Simulation summary

| Formula | Symmetry | Theory | Result |
|---|---|---|---|
| Ba2ZrTiO6 | Fm-3m | DFT (PBEsol) | lowest optical phonon at the zone centre (negative if imaginary) 109.8 cm⁻¹; mean electronic relative permittivity 5.683; long-wavelength refractive index (mean over directions) 2.384; birefringence (extraordinary less ordinary index) 0.000 |
| RuPd2Co3Si3 | Amm2 | LDA (VWN) | density of states within about 0.2 eV of the Fermi level 1.004 states/eV per atom; largest spin moment on one atom 0.002 μB |
| TiAu2 | I4/mmm | AM05 | magnetic moment 0.0 μB per atom |
| PbCaTi2O6 | R3m | DFT (PBEsol) | hole mass (harmonic mean over directions) 1.077 m_e |